Computed values

According to a mean-field microkinetic model on RPBE//rev-vdW-DF2 (worse than guessing on published processes), AB-type thermal ALD of Mo on Mo(110) (A = Mo(C₆H₆)(CO)₃, B = 1,3-cyclohexadiene) (doses: 10 Pa for 2 s then 100 Pa for 10 s, with 5 s purges, chd: 1,3-cyclohexadiene) (remark: this model missed its lab check; the model has no sink for the precursor's carbon, so any that stays limits growth; self-limited growth, with solid C favoured; the precursor alone deposits more if its residues can form a compound; not yet steady; growth that counts as self-limited may still rise with the dose) has a net Mo growth per cycle (300 °C) of 0.88 atoms/nm². At the level of a mean-field microkinetic model on optB88-vdW//rev-vdW-DF2 (worse than guessing on published processes), thermal ALD of MoSi2 on Si-terminated hexagonal MoSi2(10-11) from MoH2Cp2, then SiHCl3, then H2 (doses: 10 Pa for 2 s then 100 Pa for 10 s then 100 Pa for 10 s, with 5 s purges) (remark: this model missed its lab check; growth from the precursor alone may be false; the model has no sink for the precursor's carbon, so any that stays limits growth; some by-products' volatility is assumed; no growth of MoSi2, with solid C favoured; that may be false, as this functional puts deposition too far uphill) shows a net Mo growth per cycle (200 °C) of 0.00 atoms/nm² and a net Si growth per cycle (200 °C) of 0.00 atoms/nm². According to a mean-field microkinetic model on RPBE//rev-vdW-DF2 (worse than guessing on published processes), thermal atomic layer deposition of Mo₅Si₃ from MoO₂Cl₂ followed by SiH₃CH₃ on the Si-terminated Mo₅Si₃(110) surface (doses: 10 Pa for 2 s then 100 Pa for 10 s, with 5 s purges) (remark: this model missed its lab check; some by-products' volatility is assumed; saturation is unsure, as dense layers rebuild the surface; no growth of Mo5Si3, with solid C favoured; that may be false, as this functional puts deposition too far uphill) has a net Mo growth per cycle (200 °C) of 0.00 atoms/nm², a net Si growth per cycle (200 °C) of 0.0087 atoms/nm², a net Mo growth per cycle (300 °C) of 0.00 atoms/nm², a net Si growth per cycle (300 °C) of 0.00 atoms/nm², a net Mo growth per cycle (400 °C) of 0.12 atoms/nm² and a net Si growth per cycle (400 °C) of 0.24 atoms/nm².